According to r2SCAN meta-GGA, an O atom (bonded to 2 In and 1 Zn at 1.94 to 2.11 Å) in reduced-density amorphous InGaZnO4 (ρ = 5.53 g cm⁻³) (defect-free, quenched sample 7) (remark: such values missed their lab check; a learned potential made the glass; the sign means little, as η is near 1) has a ¹⁷O quadrupole coupling constant (C_Q) of -3.28 MHz and an electric field gradient asymmetry parameter of 0.93.